crystal, symmetry, system, method, remark, result
amorphous oxide of In and Zn in the atomic ratio 1:1, -, "O atom (bonded to 1 In and 2 Zn; 1.72 Å from the defect) at interstitial H (charge +1; as a hydroxyl; nearest metals In at 2.5 Å, In at 2.7 Å, In at 2.7 Å, Zn at 2.8 Å and Zn at 2.9 Å)", DFT (r2SCAN), such values missed their lab check; a learned potential made the glass; includes a lasting rearrangement of the glass, C_Q(¹⁷O) -3.18 MHz; asymmetry parameter of the nuclear quadrupole interaction 0.88
CaPd₂As₂, I4/mmm, after r2SCAN structural relaxation, LAK + Boltzmann transport with a constant mean free path, not checked against measurements, "[ρ(B) − ρ(0)]/ρ(0) (orbital, B ⊥ J, mean of three axes, Bλ = 100 T nm) 0.44 %; [ρ(B) − ρ(0)]/ρ(0) (orbital, B ⊥ J, mean of three axes, Bλ = 1000 T nm) 19 %; longitudinal Lorentz-force magnetoresistance Δρ/ρ_0 (three-axis mean, B × mean free path = 100 T nm) 0.20 %; longitudinal Lorentz-force magnetoresistance Δρ/ρ_0 (three-axis mean, B × mean free path = 1000 T nm) 9.8 %"
alpha-Al2O3, R-3c, "interstitial O next to interstitial O, charge +2, spin 1, about C1 symmetry", hybrid DFT (HSE06), -, N↑ − N↓ summed over all Al atoms -0.02 electrons; N↑ − N↓ summed over all O atoms 2.02 electrons
pair of neutral Ga and Ag atoms in vacuum, -, "lowest electronic state found, classical scattering, repulsive part of the potential, vs. center-of-mass energy", scalar-relativistic LDA, not checked against measurements, MTCS at 100 eV 4.36 Å²; MTCS at 300 eV 2.80 Å²; MTCS at 1000 eV 1.52 Å²; MTCS at 3000 eV 0.811 Å²
amorphous oxide of In and Zn in the atomic ratio 1:5, -, "In atom (bonded to 5 O; to 6 O without the defect; 3.34 Å from the defect) at interstitial H (charge -1; as a hydroxyl; nearest metals Zn at 2.4 Å, Zn at 2.5 Å, Zn at 2.5 Å, Zn at 2.5 Å and Zn at 2.6 Å)", LAK on r2SCAN geometries, "such values missed their lab check, which had only other elements; a learned potential made the glass; it may ionize in a larger cell; metals trap two of the electrons, and in HSE06 such forms are almost never as stable as charge +1", ¹¹⁵In quadrupolar coupling constant C_Q 116 MHz
Rh(acac)(CO)* → Rh(CO)* + acac* on Rh(111), -, acac: acetylacetonate, r2SCAN+rVV10//rev-vdW-DF2, the same calculation in rev-vdW-DF2 missed its lab check; the slab's lower magnetic state isn't used, reaction barrier measured from the adsorbed reactant 0.99 eV
ferroelectric Pca2_1 ZrO₂(001) film sandwiched between W-terminated WN(0001) electrodes under short-circuit conditions, -, "single-domain ferroelectric 8 cation planes thick, misfit taken up by straining NiAs-type WN, abrupt interfaces, taking P = 0 for cubic fluorite, P directed from plane 1 toward the opposite interface", r2SCAN+rVV10, not checked against measurements; the electrode is strained by up to 6.8%, N(E_F) in cation plane 7 0.0061 per eV per cation; N(E_F) in cation plane 8 0.13 per eV per cation
quartz (SiO₂), P3₂21, "H-As pair (Hᵢ–As_Si), charge 0, C1 symmetry, atom: the defect's H, with 1 O as neighbours", DFT (r2SCAN), -, "largest wavenumber from the one-atom partial Hessian (rest of the lattice frozen) 3475 cm-1; middle principal Einstein frequency of the atom with the rest of the lattice held fixed 890 cm-1; ν̃_E (softest axis, all other atoms fixed) 642 cm-1"
the gas-phase dissociation MoCl2(NMe2)⁻ → MoCl2⁻ + NMe2, -, -, ωB97M-V//ωB97X-D3(BJ), not checked against measurements, energy of dissociation at 0 K 2.36 eV
O-site N in amorphous In-Ga mixed oxide ([In]:[Ga] = 1:5), -, "on a threefold O site with Ga (1.87, 1.94 Å) and In (2.16 Å) neighbors in the defect-free host, Fermi energy at the conduction band edge, with respect to ½N₂ and ½O₂", DFT (r2SCAN), "a learned potential made the glass; not checked against measurements, and a related check on crystals missed; one site in one model", defect formation energy E^f[X^q] for q = -1 3.18 eV
bare m-HfO₂(001) in a rearranged geometry after 1:2 exchange of oxygen for fluorine at 2.8 O sites/nm², -, 1.05 nm² surface cell, r2SCAN+rVV10, -, "vacuum potential energy step change from the unmodified surface, relative to the deep-slab potential -0.03 eV"
CrB-type NbB, Cmcm, "orientation-averaged, single crystal, diffuse surface scattering (p = 0)", r2SCAN + a Boltzmann size-effect model, not checked against measurements; its bulk resistivity comes from a calculation that missed its lab check, resistivity of a 5 nm wide square wire at 295 K 39.1 μΩ·cm; resistivity of a 10 nm wide square wire at 295 K 24.5 μΩ·cm; resistivity of a 20 nm wide square wire at 295 K 17.0 μΩ·cm; resistivity of a 50 nm wide square wire at 295 K 12.5 μΩ·cm